Compound; Method; Result
GaAs doped to 10^18.4 cm⁻³ with zinc and grown at 900 °C with the anion chemical potential a fraction 0.7 of the way from the anion-poor to the anion-rich limit; VASP (PBEsol); "base-10 logarithm of the hole concentration per cm³ 18.40; thermal ionisation energy of the acceptor 0.0212 eV; log10 of the compensating charge density in e/cm³ 15.48; log10 of the solubility limit in cm⁻³ 20.86; chemical-potential supersaturation -1.16 eV"
Al-doped 4H-SiC (10^20.1 cm⁻³) grown at 2200 °C with an anion share of 0.8; VASP (PBEsol); "base-10 logarithm of the hole concentration per cm³ 19.57; log10 of the compensating charge density in e/cm³ 16.21; chemical-potential supersaturation -0.583 eV"